interstitial O at the Σ5 (210)[001] symmetric tilt grain boundary in fcc Cu, one O atom per 0.14 nm² of boundary, pulled along its normal at 0 K with the lateral lattice held, 30-site bicrystal 3.6 Å across at its narrowest with boundaries 12 Å apart, strain counted from the clean bicrystal's length, tension positive by r²SCAN (remark: not fully relaxed; a rearranged structure's, as it has already given way in part) → normal stress (at 15% strain) 6.6 GPa
perfect crystal of bcc Mo, tension normal to (114) at 0 K, lateral lattice fixed, no shear, smallest cell so no slip is possible, tensile stress positive by r²SCAN → normal stress (at 0% strain) -0.1 GPa, normal stress (at 3% strain) 12.5 GPa, normal stress (at 6% strain) 22.4 GPa, normal stress (at 9% strain) 30.1 GPa, normal stress (at 12% strain) 35.8 GPa, normal stress (at 15% strain) 39.4 GPa